IrScSi3 in I4mm; DFT-LDA; density of states within about 0.2 eV of the Fermi energy: 0.331 states/eV per atom
Sr2Au4AgSn3 in P-4m2; r2SCAN meta-GGA; density of states within about 0.2 eV of the Fermi energy: 0.340 states/eV per atom
AgPd2Sr2 in C2/c; SG4; density of states within about 0.2 eV of the Fermi energy: 0.331 states/eV per atom; relative energy E_rel (reference: Immm structure): 11.40 meV atom⁻¹
AlNb4 in Fmmm, uniaxial strain ε = +1.5% along [001]; r2SCAN meta-GGA; density of states within about 0.2 eV of the Fermi energy: 0.916 states/eV per atom; strain energy per atom: 1.868 meV atom⁻¹; uniaxial stress (tension positive): 2.798 GPa
CrSnInH6 in P-6m2; HSE06 hybrid DFT; density of states within about 0.2 eV of the Fermi energy: 0.057 states/eV per atom; spin polarisation of the electronic states near the Fermi level: -92.62 %; maximum local spin moment: 0.943 Bohr magnetons
YGe2 in I41/amd, +2% biaxial strain in the (001) plane, other dimensions held; DFT-LDA; density of states within about 0.2 eV of the Fermi energy: 0.326 states/eV per atom; strain energy per atom: 9.679 meV atom⁻¹; direction-averaged in-plane stress σ_ip (positive for tension): 3.600 GPa
Al5Cu3Pt2 in P4/mmm, +3.6% [110] uniaxial strain, lateral dimensions fixed; HSE06 hybrid DFT; density of states within about 0.2 eV of the Fermi energy: 0.211 states/eV per atom
RhAuCu4 in Pmmm, +3% biaxial strain in the (001) plane, other dimensions held; r2SCAN meta-GGA; density of states within about 0.2 eV of the Fermi energy: 0.722 states/eV per atom; direction-averaged in-plane stress σ_ip (positive for tension): 9.043 GPa
ordered Ta0.5Nb0.5Ir3 in P-6m2, (0001) in-plane biaxial strain of +3%; TPSS; density of states within about 0.2 eV of the Fermi energy: 0.412 states/eV per atom
ordered AgTe0.5S0.5 in Cmc2_1; HSE06 hybrid DFT; density of states within about 0.2 eV of the Fermi energy: 0.055 states/eV per atom
WIn2OF5 in I4mm, at 12 GPa; optPBE-vdW; density of states within about 0.2 eV of the Fermi energy: 0.596 states/eV per atom
GaZnMg4 in P4/mmm, +3% [100] uniaxial strain, lateral dimensions fixed; DFT (PBEsol); density of states within about 0.2 eV of the Fermi energy: 0.400 states/eV per atom; uniaxial stress (tension positive): 1.878 GPa
La3B2C2N2 in C2/m, (100) in-plane biaxial strain of +1%; DFT (PBEsol); density of states within about 0.2 eV of the Fermi energy: 0.228 states/eV per atom; strain energy per atom: 1.641 meV atom⁻¹; direction-averaged in-plane stress σ_ip (positive for tension): 1.794 GPa
GaHf3N2 in Immm; SOGGA; density of states within about 0.2 eV of the Fermi energy: 0.276 states/eV per atom
NiSc2Mg in P4/mmm; DFT (PBEsol); density of states within about 0.2 eV of the Fermi energy: 0.802 states/eV per atom; Fermi velocity averaged over the Fermi surface: 3.336 10⁵ m/s
Rh5V4Nb in P4/mmm; BEEF-vdW; density of states within about 0.2 eV of the Fermi energy: 1.136 states/eV per atom
Ni5Ru4 in I4/mmm, at the lattice parameters of Ru4Ir5; GAM; density of states within about 0.2 eV of the Fermi energy: 1.577 states/eV per atom; spin polarisation of the electronic states near the Fermi level: -18.81 %; maximum local spin moment: 0.807 Bohr magnetons
WRh3 in Pm-3m; GAM; density of states within about 0.2 eV of the Fermi energy: 0.752 states/eV per atom; Fermi velocity averaged over the Fermi surface: 3.475 10⁵ m/s
CoCu in P4/nmm, at 10 GPa; DFT (PBEsol); density of states within about 0.2 eV of the Fermi energy: 0.915 states/eV per atom; Fermi velocity averaged over the Fermi surface: 3.220 10⁵ m/s; spin polarisation of the electronic states near the Fermi level: -60.13 %; maximum local spin moment: 1.420 Bohr magnetons; enthalpy difference with respect to the P-3m1 structure: 44.42 meV atom⁻¹
Ru2BaGe2 in Fddd, (010) in-plane biaxial strain of +3%; DFT (PBEsol); density of states within about 0.2 eV of the Fermi energy: 0.298 states/eV per atom; strain energy per atom: 18.61 meV atom⁻¹; direction-averaged in-plane stress σ_ip (positive for tension): 4.543 GPa
FeTe5 in Cmmm; rMS-RPBEl; density of states within about 0.2 eV of the Fermi energy: 0.512 states/eV per atom; spin polarisation of the electronic states near the Fermi level: 2.11 %; maximum local spin moment: 1.918 Bohr magnetons
Cd3SeTe2 in I4/mmm; WC; density of states within about 0.2 eV of the Fermi energy: 0.371 states/eV per atom
Al4Cu2AgIr in P3m1, uniaxial strain ε = +1.6% along [0001]; optB88-vdW; density of states within about 0.2 eV of the Fermi energy: 0.231 states/eV per atom
CoAuMnGe in F-43m, at the lattice parameters of MnRhCoGe; HSE06 hybrid DFT; density of states within about 0.2 eV of the Fermi energy: 0.216 states/eV per atom; spin polarisation of the electronic states near the Fermi level: -27.61 %; Voigt–Reuss–Hill shear modulus: 50.58 GPa; E_VRH: 141.7 GPa; elastic tensor component C11: 257.9 GPa; elastic tensor component C12: 228.8 GPa